crystal; space group; case; functional; result; experiment
Ti₁₀Mo₇Al₄₇; Pmmm; -; r²SCAN; bulk elastic modulus 131 GPa; -
Zr5Pb4; P63/mcm; interstitial O; r²SCAN; "binding energy Eb of one inserted O atom 3.25 eV; partial atomic volume of a single added O atom 14.0 Å3; net spin moment change of the simulation cell after inserting one oxygen atom 0.46 μ_B"; -
ZnInSnN₃; Pnnm; -; HSE; calculated band-gap energy 0.96 eV; -
Sc3Mg8Al; P-3m1; -; r²SCAN; bulk elastic modulus 47 GPa; -
AgSbO₃; Pnn2; -; r2SCANh; total magnetic moment per atom 0.00 μB per atom; -
CuZr2N2S2; P2/m; (001) surface; GGA-PBEsol; workfunction 5.94 eV; -
Ac₇ZnGa₃ThN₁₂; P1̄; -; r2SCAN+rVV10; total magnetic moment per atom 0.00 μB per atom; -
Y₃NiBi₃; I4̄m2; -; r²SCAN; total magnetic moment per atom 0.00 μB per atom; -
Nb₂HgC; P3̄m1; -; r²SCAN; total magnetic moment per atom 0.00 μB per atom; -
BaY₃Si₈CN₁₃; P3; -; r2SCAN0; calculated band-gap energy 5.31 eV; -
CaPbSiO5; C2/c; -; r²SCAN; "theoretical density 5.67 g/cm3; formation energy with respect to competing phases 25 meV per atom; cohesive energy (E_coh) 5.36 eV atom⁻¹"; -
Ni₃B; I4̄; -; r²SCAN; heat of formation -0.20 eV atom⁻¹; Ni3B (orthorhombic, Pnma): formation enthalpy -88.9 kJ/mol (298 K)
Ca₆ZrO₈; Fm3̄m; -; r²SCAN; heat of formation -3.33 eV atom⁻¹; -
Pb₃Hf₂O₁₀; Pbcn; -; HSE; calculated band-gap energy 1.80 eV; -
Hf₂Ni(312) slab; I4/mcm; NSP calculation; r²SCAN; surface energy γ 2.07 J/m2; -
Zn₂Sb₆Te₄Se₅S₂; P3̄m1; -; HSE; "calculated smallest direct band-gap energy Eg,dir 0.65 eV; calculated energy gap including spin-orbit interaction 0.41 eV"; -
Ag₈Mn₇TeF₄₈; P1; -; r2SCAN+U; "theoretical density 4.51 g/cm3; formation energy with respect to competing phases 12 meV per atom; DOS(EF) 0.25 per eV per atom"; -
NdCo2Si2; I4/mmm; (116) surface, no spin; r²SCAN; workfunction 3.80 eV; -
LaLu3Cr6O24; P-1; -; r²SCAN; heat of formation -2.45 eV atom⁻¹; -
Cd₂TeSe; I4̄2d; -; HSE; atomic volume 32.0 Å³/atom; -
MnSnO₄; P2₁/c; -; r2SCAN+rVV10; atomic volume 10.6 Å³/atom; -
W₄Co₁₅; P6₃/m; -; r²SCAN; atomic volume 11.4 Å³/atom; -
V₂O₅(110) slab; P4₂/m; -; DD-RSH-CAM, as a correction to r2SCAN+rVV10; "IP (DD-RSH-CAM) 9.95 eV; EA (DD-RSH-CAM) 6.16 eV"; V2O5 (Pmmn): electron affinity 6.46 eV
CaHg₂Cd₂O₄(OH)Cl; R3̄m; -; HSE06+D3; calculated band-gap energy 2.56 eV; -